Calculated properties

| Compound | Case | Theory | Remark | Result |
|---|---|---|---|---|
| a-Al2O3 (7.2 OH/nm²) | reaction O-H* + MoCl5 → O-MoCl4* + HCl at a full inhibitor layer of benzenethiol (bound by PhSH + OH* → C6H5S* + H2O; 2.7 per nm²), less one molecule per cell,, 1.11 nm² cell | HSE06-D3(BJ)//r²SCAN+rVV10 | not checked against measurements; one patch of a glass that a learned potential made; the slab has a lower form | reaction energy (from the separated reactants to the adsorbed products) -0.93 eV; reaction energy (from the separated reactants to the separated products) -0.78 eV |
| bare Ru(0001) | C atom (in CH3S; bonded to 3 H and S) of reacted MeSH (split into CH3S (on Ru) and H (on Ru)), coverage 0.99 per nm² | r²SCAN+rVV10 | other products may be lower | bond length C-H 1.09 Å; bond length C-S 1.82 Å; height above the adsorbate-free surface's top heavy atom 3.5 Å |
| the aqueous cleavage of the Si-O bond of Si(OH)3-OCH3 (a cluster model of deposited SiO2) by water | 3 further explicit waters, in pure water, associative path | ωB97M-V/C-PCM//B3LYP-D4 | this method missed its lab check; the change with temperature is unreliable | log10 of the Eyring rate per bond in s⁻¹ (80 °C, in pure water) -3.2; log10 of the Eyring rate per bond in s⁻¹ (160 °C, in pure water) -2.0 |
| gas-phase dissociative electron attachment e⁻ + SiEt(OMe) → Si(OMe)⁻ + C2H5 | - | B2GP-PLYP-D3(BJ)//ωB97X-D3(BJ) | not checked against measurements | thermochemical threshold energy at 0 K 2.48 eV |
| C at the coincidence interface of Mo(110) with N-terminated WC-type TaN(0001) | one solute atom per 1.05 nm², matched at 15:14 surface cells, rotated by 0.4°, TaN strained by 1.4% and -0.7% | RPBE | not checked against measurements; an idealized interface, with no sites tried inside the TaN | segregation energy from an interstitial site in bulk Mo (negative if bound) (most stable site) -1.88 eV |
| pristine am-InGaZnO4 surface | surface Zn atom (bonded to 3 O, and to O of the adsorbate; 0.7 Å below the adsorbate-free surface's top heavy atom; one of 3 alike) beside reacted Si(OEt)4 (split into C6H15O3Si (on O and Zn) and C2H5O (on Zn)), coverage 0.86 per nm² | r²SCAN on r²SCAN+rVV10 geometries | one small patch, and a learned potential made the glass; other products may be lower | Bader charge of Zn (ground state) 1.34 e; Bader charge of Zn (with the core hole, counting its charge) 1.95 e; range of the initial-state Zn 2p3/2 shifts over the like atoms (highest less lowest) 0.58 eV |
| WSi2 (210) surface | C11b structure, unreconstructed, vicinal to (110) | RPBE on rescaled PBEsol geometries | not checked against measurements | surface energy 2.27 J/m2 |
| tetragonal HfO2 (P42/nmc) whose cation sites are 6.25% Gd and 3.12% Ce and whose O sites are 1.56% vacant for charge compensation | stress-free, one quasi-random Hf29Gd2CeO63 cell | LDA | not checked against measurements | shortest edge of the pseudocubic cell 5.045 Å; middle edge of the pseudocubic cell 5.059 Å; longest edge of the pseudocubic cell 5.096 Å |
| gas-phase unimolecular decomposition of the BCl2(OH) cation to the BCl2 cation and neutral OH | - | ωB97M-V//ωB97X-D3(BJ) | not checked against measurements | dissociation energy at 0 K 2.36 eV |
| glassy Ga2O3 | O atom (bonded to 3 Ga; 3.90 Å from the defect) at interstitial H (charge -1; as H on metal; nearest metals Ga at 1.6 Å, Ga at 2.1 Å, Ga at 2.8 Å, Ga at 2.8 Å and Ga at 3.5 Å) | HSE06 on r²SCAN geometries | such values missed their lab check; a learned potential made the glass; usually not the lowest form at this charge | quadrupole coupling C_Q of ¹⁷O 5.02 MHz |
| H3O⁺-assisted hydrolysis of Si(NH2)3–N(CH3)2 (a cluster mimicking SiCN) at the Si–N bond in water | 3 further explicit waters, etchant at 1 mol/L, associative path | ωB97M-V/SMD//B3LYP-D4 | this method missed its lab check | Gibbs energy of the reactant complex relative to the separated reactants (25 °C) -43.9 kJ/mol; Gibbs energy of the first transition state relative to the separated reactants (Si-O forms, 25 °C) -16.5 kJ/mol; Gibbs energy of the first intermediate relative to the separated reactants (adduct, 25 °C) -24.2 kJ/mol; Gibbs energy of the second transition state relative to the separated reactants (3 H transfers, 25 °C) -9.2 kJ/mol; Gibbs energy of the second intermediate relative to the separated reactants (adduct, 25 °C) -96.1 kJ/mol; Gibbs energy of the third transition state relative to the separated reactants (Si-N breaks and H transfer, 25 °C) -59.0 kJ/mol |
| CHCHCHO* + O* → CHCHCO* + OH* on Cu(111) | - | harmonic transition-state theory on rev-vdW-DF2 | this method missed its lab check on barriers | log10 of the forward rate constant in s⁻¹ (200 °C, per site at unit coverages) 1.8; log10 of the forward rate constant in s⁻¹ (300 °C, per site at unit coverages) 3.8; log10 of the forward rate constant in s⁻¹ (400 °C, per site at unit coverages) 5.1; log10 of the backward rate constant in s⁻¹ (300 °C, per site at unit coverages) 2.1 |
| rutile TiO2 with 2 Al for Ti and 1 O vacancy in 8 formula units | lowest arrangement found, (100) film at +2% biaxial strain, space group P1, the ideal rutile cell's axes | PBEsol | the same calculation in r2SCAN+rVV10 missed its lab check; the cell is polar, so this may be a frozen ferroelectric's response; r2SCAN+rVV10 missed a lab check of how strain shifts anatase's soft mode; undoped rutile TiO2 comes out much too soft | soft-mode frequency along a 261 cm-1; soft-mode frequency along b 258 cm-1; soft-mode frequency along c 118 cm-1; soft-mode share of the ionic permittivity along a 0.20; soft-mode share of the ionic permittivity along b 0.12; soft-mode share of the ionic permittivity along c 0.73 |
| the gas-phase reaction Zn(tBu)2 → ZnH(tBu) + Me2C=CH2 | - | PBE0-D3(BJ) | not checked against measurements | activation enthalpy at 298 K (one step) 181.7 kJ/mol; activation entropy at 298 K and 1 bar (one step) 10 J/(mol K) |
| CHCHCHCHCC adsorbed on Mo(111) | - | r²SCAN+rVV10//rev-vdW-DF2 | the same calculation in rev-vdW-DF2 missed its lab check | formation energy (against CH4(g) and H2(g)) 5.38 eV |
| the gas-phase dissociative ionization e⁻ + MoOCl(NMe2) → MoCl(NMe2) + O⁺ + 2 e⁻ | - | ωB97M-V//ωB97X-D3(BJ) | not checked against measurements; a ground state's spin is unsure | thermochemical threshold energy at 0 K 20.23 eV |